Computed values

Task: estimate the LDA+SOC result for CdMoF₆ in No. 148.
Answer: max. atomic spin moment ms 1.650 μ_B and maximum absolute local orbital moment 0.297 μ_B

Q: What does HSE06+D3(BJ) give for VSn₃S₇Se in No. 156 (biaxially strained by -2% in the (0001) plane)?
A: The max. atomic spin moment ms is 1.151 μ_B.

Q: What does HSE give for VPt₂Se₃Te₃ in No. 8?
A: The max. atomic spin moment ms is 1.942 μ_B.

Q: What does r²SCAN-L give for TbOF in Cmme?
A: The max. atomic spin moment ms is 5.762 μ_B.

Task: estimate the HSEsol result for Ba₂FeNbO₆ in No. 123 (initial space group P4/mmm).
Answer: max. atomic spin moment ms 4.226 μ_B

Q: What does r²SCAN give for RbFeI₃ in No. 194 (AFM ↑↑↓↓)?
A: The max. atomic spin moment ms is 3.364 μ_B and the total energy with respect to the ferromagnetically initialised state is -20.01 meV per Fe atom.

Q: What does r²SCAN give for InMnVF₆ in No. 149?
A: The max. atomic spin moment ms is 4.597 μ_B.

Q: What does HSE give for V₈O₁₅ in No. 2 (+2.25% strain along [010], no Poisson relaxation)?
A: The max. atomic spin moment ms is 1.419 μ_B.

Task: estimate the mBJ result for Ba3HfMn2O9 in P-3m1 (+1.5% shear strain between [0001] and [11-20]).
Answer: max. atomic spin moment ms 2.509 μ_B

Q: What does GGA-PBEsol give for ZrVSi₂O₇ in No. 5 ((001)-layered antiferromagnetic order)?
A: The max. atomic spin moment ms is 2.493 μ_B and the energy difference E − EFM (reference initialized as FM) is -0.63 meV per V atom.

Task: estimate the r²SCAN result for K₂VI₅Br in No. 107.
Answer: max. atomic spin moment ms 1.365 μ_B

Q: What does HSE12s give for Co₇CuN₂ in No. 123?
A: The max. atomic spin moment ms is 1.889 μ_B.

Q: What does r²SCAN give for CsNpCuS₃ in No. 63?
A: The max. atomic spin moment ms is 3.167 μ_B.

Task: estimate the HSE result for CsUAuTe₃ in No. 63 (biaxially strained by +1.2% in the (010) plane).
Answer: max. atomic spin moment ms 2.056 μ_B

Q: What does MS0 give for V2Pt3S4Se6 in P3m1 (+1.5% biaxial strain in the (0001) plane)?
A: The max. atomic spin moment ms is 1.607 μ_B.

Q: What does HSE give for Mn₂HfWO₈ in No. 65?
A: The max. atomic spin moment ms is 3.775 μ_B.